Calculated properties

ωB97M-V/SMD//B3LYP-D4 run on reaction of the OH⁻ anion with GeF3–SnH3 (model compound for GeSn) that cleaves the Ge–Sn linkage in water, microsolvated by 3 extra waters, 1 mol/L etchant, associative route (remark: this method missed its lab check) finished: ΔE_el(separated reactants → reactant complex) = -27.0 kJ mol⁻¹, electronic energy of the first intermediate (adduct) relative to the separated reactants = -127.9 kJ mol⁻¹, electronic energy of the second transition state relative to the separated reactants (Ge-O forms and Ge-Sn breaks) = -23.8 kJ/mol, electronic energy of IM2 (bond cleaved, new group attached to the centre) with respect to the isolated reactants = -35.0 kJ mol⁻¹, electronic energy of the third transition state (hydrogen transfer) with respect to the separated reactants = -24.7 kJ mol⁻¹, electronic energy of the third intermediate relative to the separated reactants (with the bond broken and a new group on the center) = -32.3 kJ/mol
ωB97M-V/SMD//B3LYP-D4 run on cleavage of the Hf–O bond of the hafnium silicate cluster model HfF3-OSi(OH)3 by HF2⁻ in water, pathway with the entering group first bound to the metal, at 1 M etchant with 3 more explicit waters (remark: this method missed its lab check; includes the metal's uptake of water; the metal may hold too few waters; forms with a further bridge, which can be much lower, were left out) finished: ΔE_el(separated reactants → reactant complex) = -174.5 kJ mol⁻¹, electronic energy of the first transition state (Hf-F bond formation) relative to the separated reactants = -139.5 kJ mol⁻¹, electronic energy ΔE of intermediate 1 (bond unbroken, new ligand other than H₂O on the metal centre) with respect to the free reactants = -193.8 kJ mol⁻¹, ΔE_elec of the H-transfer transition state TS2 vs. separated reactants = -176.7 kJ mol⁻¹, electronic energy change from separated reactants to the second intermediate, in which the metal has gained a ligand other than water and the bond is still intact = -181.7 kJ mol⁻¹, electronic energy of the third transition state (Hf–O bond breaking) with respect to the separated reactants = -154.5 kJ mol⁻¹
ωB97M-V/SMD//B3LYP-D4 run on ethylenediamine-assisted hydrolysis of the Si–Si bond in the silicon cluster model Si(SiH3)2(OH)-SiH3 in aqueous solution, microsolvated by 3 extra waters, 1 mol/L etchant, associative route (remark: this method missed its lab check) finished: ΔE_el(separated reactants → reactant complex) = -58.4 kJ mol⁻¹, ΔE_el(separated reactants → TS1, Si–O formation + H transfer) = -15.1 kJ mol⁻¹, electronic energy of the first intermediate (adduct) relative to the separated reactants = -38.0 kJ mol⁻¹, electronic energy of the second transition state relative to the separated reactants (Si-Si breaks and H transfer) = -14.7 kJ/mol, electronic energy of IM2 (bond cleaved, new group attached to the centre) with respect to the isolated reactants = -40.6 kJ mol⁻¹, electronic energy of the third transition state (hydrogen transfer) with respect to the separated reactants = -19.3 kJ mol⁻¹
ωB97M-V/SMD//B3LYP-D4 run on In(OH)F(H2O)–OIn(OH)2(H2O) + H3O⁺(aq) (In–O acid hydrolysis, In2O3 cluster model), microsolvated by 3 additional H2O, c(etchant) = 1 mol/L, bond hydrolysis (remark: this method missed its lab check; includes the metal's uptake of water; the metal may hold too few waters; forms with a further bridge, which can be much lower, were left out) finished: ΔE_el(separated reactants → reactant complex) = -164.6 kJ mol⁻¹, ΔE‡ for In–O cleavage relative to separated reactants = -107.5 kJ mol⁻¹, electronic energy of the post-reaction complex with respect to the separated reactants = -122.9 kJ mol⁻¹
ωB97M-V/SMD//B3LYP-D4 run on aqueous-phase scission of the silicon–oxygen bond in Si(OSiH3)3-OH (a molecular model for SiO2) by H3PO4, microsolvated by 3 extra waters, 1 mol/L etchant, associative route (remark: this method missed its lab check) finished: ΔE_el(separated reactants → reactant complex) = -50.1 kJ mol⁻¹, electronic energy of the first transition state (Si-O bond formation) relative to the separated reactants = -25.6 kJ mol⁻¹, electronic energy of the first intermediate (adduct) relative to the separated reactants = -29.3 kJ mol⁻¹, ΔE_elec of the H-transfer transition state TS2 vs. separated reactants = -8.4 kJ mol⁻¹, relative electronic energy of the second intermediate (adduct, separated reactants set to zero) = -24.9 kJ mol⁻¹, electronic energy of the third transition state (Si–O bond breaking) with respect to the separated reactants = -20.5 kJ mol⁻¹
ωB97M-V/SMD//B3LYP-D4 run on Ge–Sn oxidation by H2O2(aq) in GeSn modeled as the GeH2(OH)-SnH3 cluster, 3 additional explicit water molecules, 1 M etchant, single-step oxidation (remark: this method missed its lab check) finished: ΔE_el(separated reactants → reactant complex) = -37.8 kJ mol⁻¹, electronic energy of the post-reaction complex with respect to the separated reactants = -403.4 kJ mol⁻¹
ωB97M-V/SMD//B3LYP-D4 run on wet-etch reaction in which liquid water breaks the Si-Si bond of silicon modeled as a SiF3-Si(SiH3)3 cluster, 3 additional explicit water molecules, pure water, associative mechanism (remark: this method missed its lab check) finished: ΔE_el(separated reactants → reactant complex) = -28.3 kJ mol⁻¹, ΔE_el(separated reactants → TS1, Si–O formation + H transfer) = 0.6 kJ mol⁻¹, electronic energy of the first intermediate (adduct) relative to the separated reactants = -48.2 kJ mol⁻¹, electronic energy of TS2 (Si–Si bond cleavage) relative to separated reactants = 14.9 kJ mol⁻¹, electronic energy of IM2 (bond cleaved, new group attached to the centre) with respect to the isolated reactants = 5.2 kJ mol⁻¹, third transition-state electronic energy for 3 hydrogen transfers, referenced to infinitely separated reactants = 20.9 kJ mol⁻¹
ωB97M-V/SMD//B3LYP-D4 run on oxidation of the Si–H bond in the silicon cluster model Si(SiH3)2(OH)–H by peracetic acid in water, 3 additional explicit water molecules, 1 M etchant, stepwise oxidation (remark: this method missed its lab check) finished: ΔE_el(separated reactants → reactant complex) = -40.3 kJ mol⁻¹, electronic energy of the first transition state (Si-O bond formation) relative to the separated reactants = 16.0 kJ mol⁻¹, electronic energy of the first intermediate (adduct) relative to the separated reactants = 8.7 kJ mol⁻¹, ΔE_elec of transition state TS2 (2-fold H transfer) vs. separated reactants = 12.2 kJ mol⁻¹, relative electronic energy of the second intermediate (adduct, separated reactants set to zero) = -24.8 kJ mol⁻¹, electronic energy of the third transition state relative to the separated reactants (H-O forms, Si-H breaks, O-O breaks and 3 H transfers) = 46.1 kJ/mol
ωB97M-V/SMD//B3LYP-D4 run on Si-N bond breaking in silicon nitride (modeled by the cluster Si(NH2)3-NH2) by H2O with assistance from 1,2-ethanediamine in aqueous solution, microsolvated by 3 extra waters, 1 mol/L etchant, associative route (remark: this method missed its lab check) finished: ΔE_el(separated reactants → reactant complex) = -48.4 kJ mol⁻¹, ΔE_el(separated reactants → TS1, Si–O formation + H transfer) = -9.6 kJ mol⁻¹, electronic energy of the first intermediate (adduct) relative to the separated reactants = -16.7 kJ mol⁻¹, ΔE_elec of the H-transfer transition state TS2 vs. separated reactants = -9.4 kJ mol⁻¹, relative electronic energy of the second intermediate (adduct, separated reactants set to zero) = -63.7 kJ mol⁻¹, electronic energy of the third transition state (Si–N bond breaking) with respect to the separated reactants = -54.9 kJ mol⁻¹
ωB97M-V/SMD//B3LYP-D4 run on NH3-mediated hydrolytic cleavage of the Si–Si bond of the silicon model cluster Si(SiH3)F2-SiH3 in water, microsolvated by 3 extra waters, 1 mol/L etchant, associative route (remark: this method missed its lab check) finished: ΔE_el(separated reactants → reactant complex) = -40.9 kJ mol⁻¹, ΔE_elec of TS1 (Si–O formation, 2 H transfers) vs. separated reactants = -23.8 kJ mol⁻¹, electronic energy change on forming the intermediate adduct from the isolated reactants = -91.9 kJ mol⁻¹, electronic energy of the second transition state relative to the separated reactants (Si-Si breaks and H transfer) = -37.7 kJ/mol, electronic energy of the post-reaction complex with respect to the separated reactants = -200.0 kJ mol⁻¹
ωB97M-V/SMD//B3LYP-D4 run on NH2O⁻-induced splitting of the Si–N bond of the water-solvated silicon nitride cluster SiF3-N(SiH3)2, microsolvated by 3 extra waters, 1 mol/L etchant, associative route (remark: this method missed its lab check) finished: ΔE_el(separated reactants → reactant complex) = 241.9 kJ mol⁻¹, electronic energy of the first intermediate (adduct) relative to the separated reactants = -92.8 kJ mol⁻¹, electronic energy of the second transition state relative to the separated reactants (Si-O forms and H transfer) = -82.3 kJ/mol, relative electronic energy of the second intermediate (adduct, separated reactants set to zero) = -158.3 kJ mol⁻¹, electronic energy of the third transition state (Si–N bond breaking) with respect to the separated reactants = -135.7 kJ mol⁻¹, ΔE(IM3, adduct) relative to separated reactants = -167.2 kJ mol⁻¹
ωB97M-V/SMD//B3LYP-D4 run on reaction of the OH⁻ anion with Si(OSiH3)2F–OSiH3 (model compound for SiO2) that cleaves the Si–O linkage in water, microsolvated by 3 extra waters, 1 mol/L etchant, associative route (remark: this method missed its lab check) finished: ΔE_el(separated reactants → reactant complex) = -38.3 kJ mol⁻¹, electronic energy change on forming the intermediate adduct from the isolated reactants = -115.9 kJ mol⁻¹, electronic energy of TS2 (Si-O bond cleavage) relative to the separated reactants = -63.8 kJ mol⁻¹, electronic energy of the post-reaction complex with respect to the separated reactants = -91.5 kJ mol⁻¹
ωB97M-V/SMD//B3LYP-D4 run on Ga–P oxidation by H2O2(aq) in GaP modeled as the Ga(OH)2(H2O)-PH2 cluster, 3 additional explicit water molecules, 1 M etchant, stepwise oxidation (remark: this method missed its lab check; includes the metal's uptake of water; the metal may hold too few waters) finished: ΔE_el(separated reactants → reactant complex) = -73.7 kJ mol⁻¹, electronic energy of the first intermediate relative to the separated reactants (with the bond whole and no new group other than water on the metal after the oxidant has split) = -383.3 kJ/mol, E_elec of the Ga–O bond-forming transition state TS2 relative to the sum of the isolated reactant energies = -370.1 kJ mol⁻¹, electronic energy of the second intermediate relative to the separated reactants (with the bond whole and a new group other than water on the metal after the oxidant has split) = -385.1 kJ/mol, electronic energy of the third transition state (Ga–P bond breaking) with respect to the separated reactants = -380.8 kJ mol⁻¹, electronic energy of the post-reaction complex with respect to the separated reactants = -404.8 kJ mol⁻¹
ωB97M-V/SMD//B3LYP-D4 run on the aqueous oxidation of the Ge-Si bond of GeH(GeH3)2-SiH3 (a cluster model of SiGe) by peracetic acid, 3 further explicit waters, etchant at 1 mol/L, one-step oxidation (remark: this method missed its lab check) finished: ΔE_el(separated reactants → reactant complex) = -35.5 kJ mol⁻¹, electronic energy of the transition state relative to the separated reactants (Ge-O forms, Si-O forms, Ge-Si breaks, O-O breaks and 4 H transfers) = 55.6 kJ/mol, electronic energy of the post-reaction complex with respect to the separated reactants = -460.2 kJ mol⁻¹
ωB97M-V/SMD//B3LYP-D4 run on aqueous cleavage of the Ti-N bond of Ti(NH2)3-NHTi(NH2)3 (a cluster model of a nitrogen-rich nitride of Ti) by water, hydrolyzed in pure water, 3 more waters included explicitly (remark: this method missed its lab check; includes the metal's uptake of water; the metal may hold too few waters; forms with a further bridge, which can be much lower, were left out) finished: ΔE_el(separated reactants → reactant complex) = -429.9 kJ mol⁻¹, ΔE‡ for Ti–N cleavage relative to separated reactants = -396.8 kJ mol⁻¹, electronic energy of the post-reaction complex with respect to the separated reactants = -470.5 kJ mol⁻¹
ωB97M-V/SMD//B3LYP-D4 run on reaction of the OH⁻ anion with GeH(GeH3)2–SiH3 (model compound for SiGe) that cleaves the Ge–Si linkage in water, adduct-free direct pathway, 1 M etchant, 3 added explicit waters (remark: this method missed its lab check) finished: ΔE_el(separated reactants → reactant complex) = -23.8 kJ mol⁻¹, intermediate's electronic energy (after bond scission and attachment of a new group to the center) referenced to the reactants at infinite separation = 49.4 kJ mol⁻¹, ΔE_elec of the H-transfer transition state TS2 vs. separated reactants = 74.5 kJ mol⁻¹, electronic energy of the post-reaction complex with respect to the separated reactants = -20.6 kJ mol⁻¹
ωB97M-V/SMD//B3LYP-D4 run on aqueous cleavage of the Al-O bond of Al(OH)2(H2O)-OSi(OH)3 (a cluster model of a silicate of Al) by NH2OH (by its O), pathway with the entering group first bound to the metal, at 1 M etchant with 3 more explicit waters (remark: this method missed its lab check; includes the metal's uptake of water; the metal may hold too few waters; forms with a further bridge, which can be much lower, were left out) finished: ΔE_el(separated reactants → reactant complex) = -99.6 kJ mol⁻¹, electronic energy of the first transition state (Al-O bond formation) relative to the separated reactants = -63.8 kJ mol⁻¹, electronic energy ΔE of intermediate 1 (bond unbroken, new ligand other than H₂O on the metal centre) with respect to the free reactants = -95.5 kJ mol⁻¹, ΔE_elec of transition state TS2 (2-fold H transfer) vs. separated reactants = -44.7 kJ mol⁻¹, electronic energy change from separated reactants to the second intermediate, in which the metal has gained a ligand other than water and the bond is still intact = -66.8 kJ mol⁻¹, electronic energy of the third transition state (Al–O bond breaking) with respect to the separated reactants = -62.3 kJ mol⁻¹
ωB97M-V/SMD//B3LYP-D4 run on aqueous cleavage of the Sn-O bond of Sn(OH)3-OZn(OH)(H2O)2 (a cluster model of an oxide of In, Ga, Zn or Sn, such as IGZO or ITO) by HCl, with 3 extra waters treated explicitly, 1 mol L⁻¹ preassembled etchant, metal first coordinates the incoming group (remark: this method missed its lab check; includes the metal's uptake of water; the metal may hold too few waters; forms with a further bridge, which can be much lower, were left out) finished: ΔE_el(separated reactants → reactant complex) = -198.8 kJ mol⁻¹, electronic energy of the first transition state (Sn-Cl bond formation) relative to the separated reactants = -183.9 kJ mol⁻¹, E_el(intermediate) − E_el(separated reactants) with the bond intact and a new non-H2O ligand on the metal = -220.4 kJ mol⁻¹, electronic energy of TS2 (Sn-O bond cleavage) relative to the separated reactants = -159.2 kJ mol⁻¹, electronic energy of the post-reaction complex with respect to the separated reactants = -168.6 kJ mol⁻¹
ωB97M-V/SMD//B3LYP-D4 run on Si–N bond cleavage in Si(OH)3-NHCH3 (a cluster model of SiCN) by F⁻ in aqueous solution, microsolvated by 3 extra waters, 1 mol/L etchant, associative route (remark: this method missed its lab check) finished: ΔE_el(separated reactants → reactant complex) = -62.8 kJ mol⁻¹, electronic energy of the first transition state (Si-F bond formation) relative to the separated reactants = -31.8 kJ mol⁻¹, electronic energy of the first intermediate (adduct) relative to the separated reactants = -50.0 kJ mol⁻¹, ΔE_elec of the H-transfer transition state TS2 vs. separated reactants = -35.1 kJ mol⁻¹, relative electronic energy of the second intermediate (adduct, separated reactants set to zero) = -61.6 kJ mol⁻¹, electronic energy of the third transition state (hydrogen transfer) with respect to the separated reactants = -53.6 kJ mol⁻¹
ωB97M-V/SMD//B3LYP-D4 run on aqueous reaction between the F⁻ anion and Si(CH2SiH3)2(OH)-CH2SiH3 (a cluster analogue of SiC or SiCO) that breaks the Si–C linkage, microsolvated by 3 extra waters, 1 mol/L etchant, associative route (remark: this method missed its lab check) finished: ΔE_el(separated reactants → reactant complex) = -45.8 kJ mol⁻¹, electronic energy of the first transition state (Si-F bond formation) relative to the separated reactants = -6.5 kJ mol⁻¹, electronic energy change on forming the intermediate adduct from the isolated reactants = -14.1 kJ mol⁻¹, electronic energy of TS2 (Si-C bond cleavage and H transfer) relative to the separated reactants = 78.3 kJ mol⁻¹, electronic energy of the post-reaction complex with respect to the separated reactants = -107.3 kJ mol⁻¹
ωB97M-V/SMD//B3LYP-D4 run on Si–H bond-breaking reaction of silicon with HF in aqueous media (cluster model: Si(SiH3)2(OH)–H), microsolvated by 3 extra waters, 1 mol/L etchant, associative route (remark: this method missed its lab check) finished: ΔE_el(separated reactants → reactant complex) = -31.4 kJ mol⁻¹, ΔE_elec of TS1 (Si–F formation, 2 H transfers) vs. separated reactants = 1.7 kJ mol⁻¹, electronic energy change on forming the intermediate adduct from the isolated reactants = -1.6 kJ mol⁻¹, TS2 electronic energy referenced to the free reactants (Si-H bond-breaking and H-transfer step) = 20.4 kJ mol⁻¹, electronic energy of the post-reaction complex with respect to the separated reactants = -99.2 kJ mol⁻¹
ωB97M-V/SMD//B3LYP-D4 run on P–O bond cleavage by H2O in the PSG cluster model PO(OH)2-OPO(OH)2 in aqueous solution, 3 additional explicit water molecules, pure water, direct pathway without an adduct (remark: this method missed its lab check) finished: ΔE_el(separated reactants → reactant complex) = -97.5 kJ mol⁻¹, electronic energy of the transition state relative to the separated reactants (P-O forms, P-O breaks and 3 H transfers) = 8.3 kJ/mol, electronic energy of the post-reaction complex with respect to the separated reactants = -114.9 kJ mol⁻¹
ωB97M-V/SMD//B3LYP-D4 run on Si–O bond-breaking reaction in the etching of SiO2 by aqueous OH⁻ with N(CH3)4⁺, modeled by the SiF3-OSiH3 cluster, with 3 extra water molecules treated explicitly, 1 mol L⁻¹ preassembled etchant, via an associative pathway (remark: this method missed its lab check) finished: ΔE_el(separated reactants → reactant complex) = -21.2 kJ mol⁻¹, electronic energy of the first intermediate (adduct) relative to the separated reactants = -162.0 kJ mol⁻¹, E_elec of the Si–O bond-forming transition state TS2 relative to the sum of the isolated reactant energies = -126.4 kJ mol⁻¹, relative electronic energy of the second intermediate (adduct, separated reactants set to zero) = -143.3 kJ mol⁻¹, third transition-state electronic energy for 2 hydrogen transfers, referenced to infinitely separated reactants = -93.9 kJ mol⁻¹, ΔE(IM3, adduct) relative to separated reactants = -119.2 kJ mol⁻¹
ωB97M-V/SMD//B3LYP-D4 run on SiON wet-etch step in which F⁻ cleaves the Si-N bond of the model cluster Si(OSiH3)2(NH2)-NHSiH3 in water, microsolvated by 3 extra waters, 1 mol/L etchant, associative route (remark: this method missed its lab check) finished: ΔE_el(separated reactants → reactant complex) = -39.7 kJ mol⁻¹, electronic energy of the first transition state (Si-F bond formation) relative to the separated reactants = -35.5 kJ mol⁻¹, electronic energy of the first intermediate (adduct) relative to the separated reactants = -65.5 kJ mol⁻¹, ΔE_elec of the H-transfer transition state TS2 vs. separated reactants = -30.9 kJ mol⁻¹, relative electronic energy of the second intermediate (adduct, separated reactants set to zero) = -45.4 kJ mol⁻¹, electronic energy of the third transition state relative to the separated reactants (Si-O forms and H transfer) = -6.3 kJ/mol